Task: estimate the rev-vdW-DF2 result for P2 adsorbed on Al/Rh-terminated RhAl(110) (remark: an adsorbate's atoms are at most weakly bonded to each other).
Answer: shortest adsorbate-to-substrate P–Al bond distance 2.38 Å, shortest adsorbate-to-substrate P–Rh bond distance 2.44 Å and P–P bond length in the adsorbate 2.50 Å

Q: What does rev-vdW-DF2 give for PH adsorbed on the Al-terminated θ-CuAl2(001) surface?
A: The shortest adsorbate-to-substrate P–Al bond distance is 2.38 Å and the intra-adsorbate P–H bond length is 1.43 Å.

Task: estimate the rev-vdW-DF2 result for P2 on Al-terminated gamma-TiAl(110).
Answer: shortest adsorbate-to-substrate P–Al bond distance 2.41 Å, shortest adsorbate-to-substrate P–Ti bond distance 2.62 Å and P–P bond length in the adsorbate 2.30 Å

Task: estimate the rev-vdW-DF2 result for PH adsorbed on Al-terminated RuAl(100).
Answer: shortest adsorbate-to-substrate P–Al bond distance 2.52 Å, shortest adsorbate-to-substrate P–Ru bond distance 2.66 Å, shortest adsorbate-to-substrate H–Al bond distance 1.94 Å and intra-adsorbate P–H bond length 1.52 Å

Task: estimate the rev-vdW-DF2 result for PH3 on clean Al(111) (molecular adsorption, coverage 0.91 nm⁻²).
Answer: shortest P(adsorbate)-Al(surface) bond length 2.56 Å